{"formula": "Fe₄AsP", "sg": "Imma", "xc": "DFT-PBEsol", "remark": "not the ground state; doubtful: it relaxed to a cell whose proportions differ from the given one's by over 8%", "formation enthalpy [eV per atom]": -0.29}
{"formula": "AlNbPt₂", "sg": "P4/mmm", "xc": "DFT-r2SCAN", "formation enthalpy [eV per atom]": -0.88}
{"formula": "NbV2C2", "sg": "R-3m", "xc": "DFT-PBEsol", "formation enthalpy [eV per atom]": -0.56}
{"formula": "SnPtS3Se", "sg": "C2/m", "xc": "DFT-HSE06", "remark": "doubtful: it includes the strain energy of another functional's geometry", "formation enthalpy [eV per atom]": -0.45}
{"formula": "ZnBiCl", "sg": "Cmcm", "xc": "DFT-PBEsol", "remark": "doubtful: it includes the strain energy of another functional's geometry", "formation enthalpy [eV per atom]": -0.42}
{"formula": "CuHf₂Sb₃", "sg": "P-4m2", "xc": "DFT-PBEsol", "formation enthalpy [eV per atom]": -0.40}
{"formula": "Ba₂MnO₂Cl₂", "sg": "I4/mmm", "xc": "DFT-r2SCAN", "remark": "not the ground state; doubtful: it includes the strain energy of another functional's geometry", "formation enthalpy [eV per atom]": -2.65}
{"formula": "In3GaP2Sb2", "sg": "Pmm2", "xc": "rSCAN", "formation enthalpy [eV per atom]": -0.25}